Simulation summary

When a nanosheet of SnBiSbTe4 (+2% uniaxial strain in its plane, at right angles to a shortest lattice vector) is calculated with PET-OMat-S (machine-learned potential), the E(ε) − E(0) is 1.581 meV/atom and the uniaxial stress (tension positive) is 1.054 N/m.

When α-tin monoxide (+3.6% biaxial strain in the (001) plane, other dimensions held) is calculated with PBE+D3(BJ), the E(ε) − E(0) is 21.75 meV/atom and the average in-plane normal stress (+ tensile, − compressive) is 5.410 GPa.

We ran PBE on HfO2 (hafnium oxide) in #12 (-1.6% biaxial strain in the (100) plane) and found that its E(ε) − E(0) is 6.607 meV/atom and its average in-plane normal stress (+ tensile, − compressive) is -4.366 GPa.

We ran PET-OMAD-S (machine-learned potential) on Na5Cl3I2 in C2/m (+0.5% biaxial strain in the (001) plane) and found that its E(ε) − E(0) is 0.156 meV/atom and its average in-plane normal stress (+ tensile, − compressive) is 0.191 GPa.

We ran PBEsol on K5AgSe3 in #189 (-0.75% biaxial strain in the (0001) plane) and found that its E(ε) − E(0) is 0.737 meV/atom and its average in-plane normal stress (+ tensile, − compressive) is -0.414 GPa.

When zinc-blende cadmium telluride (-0.5% biaxial strain in the (110) plane) is calculated with Stillinger-Weber (force field), the E(ε) − E(0) is 0.298 meV/atom and the average in-plane normal stress (+ tensile, − compressive) is -0.278 GPa.

When a nanosheet of Bi2Sb4Se6Te3 (+1.2% biaxial strain in its plane) is calculated with PET-OMat-S (machine-learned potential), the E(ε) − E(0) is 1.930 meV/atom and the avg. in-plane σ2D (tension > 0) is 0.820 N/m.

We ran GFN1-xTB (tight binding) on nevskite (BiSe) in P-3m1 (-2.4% biaxial strain in the (0001) plane, other dimensions held) and found that its E(ε) − E(0) is 15.81 meV/atom and its average in-plane normal stress (+ tensile, − compressive) is -4.250 GPa.

We ran PW91 on TiO2 (titanium dioxide) in #154 (+1.6% biaxial strain in the (0001) plane) and found that its E(ε) − E(0) is 2.102 meV/atom and its average in-plane normal stress (+ tensile, − compressive) is 1.058 GPa.

When Cu2CdSnO4 in #12 (+1.5% biaxial strain in the (001) plane) is calculated with r2SCAN, the E(ε) − E(0) is 4.240 meV/atom and the average in-plane normal stress (+ tensile, − compressive) is 3.387 GPa.

When ScInN2 in #156 (+1.5% biaxial strain in the (0001) plane, other dimensions held) is calculated with PET-OMat-S+D3(BJ) (machine-learned potential), the E(ε) − E(0) is 6.709 meV/atom and the average in-plane normal stress (+ tensile, − compressive) is 4.604 GPa.

When Fe3CoPtNi in #156 (-0.75% biaxial strain in the (0001) plane) is calculated with EAM (force field), the E(ε) − E(0) is 1.716 meV/atom and the average in-plane normal stress (+ tensile, − compressive) is -3.228 GPa.

When wurtzite zinc sulfide in #186 (+2.4% shear strain between [11-20] and [1-100]) is calculated with PET-OMat-S (machine-learned potential), the E(ε) − E(0) is 1.234 meV/atom and the shear stress τ is 0.815 GPa.

When WZ gallium arsenide (-0.75% biaxial strain in the (0001) plane) is calculated with PBEsol, the E(ε) − E(0) is 1.410 meV/atom and the average in-plane normal stress (+ tensile, − compressive) is -1.278 GPa.

We ran PET-OMat-S (machine-learned potential) on Li4CoF7 in F-43m (-0.75% biaxial strain in the (001) plane) and found that its E(ε) − E(0) is 0.270 meV/atom and its average in-plane normal stress (+ tensile, − compressive) is -0.470 GPa.

We ran PBEsol on In2GaAlSb4 in #115 (+3% uniaxial strain along [001]) and found that its E(ε) − E(0) is 3.988 meV/atom and its uniaxial stress σ (positive in tension) is 1.394 GPa.

When TaNb7N8 in Fmm2 (-3% uniaxial strain along [001], other dimensions held) is calculated with PBEsol, the E(ε) − E(0) is 19.61 meV/atom and the uniaxial stress σ (positive in tension) is -20.06 GPa.

We ran PBEsol on LaSb5O12 in #166 (+1.5% biaxial strain in the (0001) plane, other dimensions held) and found that its E(ε) − E(0) is 4.724 meV/atom and its average in-plane normal stress (+ tensile, − compressive) is 3.822 GPa.

When 24R-SiC in R3m (+1.5% uniaxial strain along [11-20], other dimensions held) is calculated with PBE, the E(ε) − E(0) is 3.322 meV/atom and the uniaxial stress σ (positive in tension) is 6.951 GPa.

We ran PET-MAD-S 1.6 (machine-learned potential) on orthorhombic nickel germanide (-0.8% uniaxial strain along [100]) and found that its E(ε) − E(0) is 0.216 meV/atom and its uniaxial stress σ (positive in tension) is -0.649 GPa.

When In6Se7 in #11 (+1.6% biaxial strain in the (001) plane) is calculated with r2SCAN, the E(ε) − E(0) is 2.967 meV/atom and the average in-plane normal stress (+ tensile, − compressive) is 1.136 GPa.

When Sn3SiO8 in Pmmm (+2% biaxial strain in the (010) plane) is calculated with PET-OMat-S (machine-learned potential), the E(ε) − E(0) is 12.53 meV/atom and the average in-plane normal stress (+ tensile, − compressive) is 8.342 GPa.

We ran LDA on Ge2SiN4 in #122 (-2.25% biaxial strain in the (100) plane, other dimensions held) and found that its E(ε) − E(0) is 16.81 meV/atom and its average in-plane normal stress (+ tensile, − compressive) is -11.88 GPa.

We ran PBEsol on α-CsSnI3 in Pm-3m (-2% uniaxial strain along [001]) (remark: doubtful) and found that its E(ε) − E(0) is 2.763 meV/atom.

When Ba2ZrTiO6 in P4/mmm (+1.5% uniaxial strain along [110]) is calculated with PBEsol, the E(ε) − E(0) is 2.359 meV/atom and the uniaxial stress σ (positive in tension) is 3.784 GPa.

When BaPb2Sn3O9 in #123 (+1% biaxial strain in the (001) plane) is calculated with MACE-MPA-0 (machine-learned potential), the E(ε) − E(0) is 2.362 meV/atom and the average in-plane normal stress (+ tensile, − compressive) is 2.611 GPa.

When PtNiSi2 in Pmn21 (-0.8% biaxial strain in the (100) plane) is calculated with SevenNet-l3i5 (machine-learned potential), the E(ε) − E(0) is 0.750 meV/atom and the average in-plane normal stress (+ tensile, − compressive) is -1.082 GPa.

We ran Stillinger-Weber (force field) on ZnCdSSe in Pm (-2% uniaxial strain along [010]) and found that its E(ε) − E(0) is 2.751 meV/atom and its uniaxial stress σ (positive in tension) is -1.818 GPa.

We ran PET-OMAD-S (machine-learned potential) on Ni2GeSi in Pmn21 (-1% uniaxial strain along [100]) and found that its E(ε) − E(0) is 0.187 meV/atom and its uniaxial stress σ (positive in tension) is -0.471 GPa.

We ran PET-OMAD-S (machine-learned potential) on YNbO4 (yttrium niobate) in #14 (-1.5% biaxial strain in the (100) plane) and found that its E(ε) − E(0) is 5.413 meV/atom and its average in-plane normal stress (+ tensile, − compressive) is -4.483 GPa.

When 4H-germanium (+1.2% biaxial strain in the (0001) plane) is calculated with Tersoff (force field), the E(ε) − E(0) is 3.664 meV/atom and the average in-plane normal stress (+ tensile, − compressive) is 2.117 GPa.

When HfZr3O8 in P-4m2 (-3% biaxial strain in the (001) plane) is calculated with PET-OMAD-S (machine-learned potential), the E(ε) − E(0) is 35.95 meV/atom and the average in-plane normal stress (+ tensile, − compressive) is -18.24 GPa.